First-principles data

intermetallic Sr2MgRhZn6 (R-3m, rhombohedral) / r2SCAN / Sr 4d projected DOS at the Fermi level (states/eV per Sr atom): 0.87 / Rh 4d projected DOS at the Fermi level (states/eV per Rh atom): 0.54 / Zn 3d projected DOS at the Fermi level (states/eV per Zn atom): 0.009
Mg2Pt2Ge (C2/c) / r2SCAN / Pt 5d projected DOS at the Fermi level (states/eV per Pt atom): 0.22 / Ge 4s projected DOS at the Fermi level (states/eV per Ge atom): 0.064 / Ge 4p projected DOS at the Fermi level (states/eV per Ge atom): 0.52
BaZnGa2 (R-3m) / r2SCAN / Ba 5d projected DOS at the Fermi level (states/eV per Ba atom): 0.82 / Zn 3d projected DOS at the Fermi level (states/eV per Zn atom): 0.010 / Ga 4s projected DOS at the Fermi level (states/eV per Ga atom): 0.027 / Ga 4p projected DOS at the Fermi level (states/eV per Ga atom): 0.39
Ca2InSi (calcium indium silicide) (P2_1/m, monoclinic) / r2SCAN / Ca 3d projected DOS at the Fermi level (states/eV per Ca atom): 0.31 / In 5s projected DOS at the Fermi level (states/eV per In atom): 0.016 / In 5p projected DOS at the Fermi level (states/eV per In atom): 0.55 / Si 3p projected DOS at the Fermi level (states/eV per Si atom): 0.26